DFT results

Task: estimate the r2SCAN ΔSCF result for an In atom (with a share of the trapped electrons; neighbours O at 2.10, 2.12 and 2.15 Å; nearest metal Ga at 3.12 Å; 1.69 Å from the defect) at an O vacancy (charge 0; the missing O was bonded to 3 In and 1 Ga; nearest metals In at 1.7 Å, In at 2.2 Å, Ga at 2.2 Å, In at 2.3 Å and Ga at 3.5 Å) in a-InGaZnO$_4$ (remark: not checked against measurements; a learned potential made the glass; it may ionize in a larger cell).
Answer: In 3d binding energy relative to the average for indium in the defect-free film -0.80 eV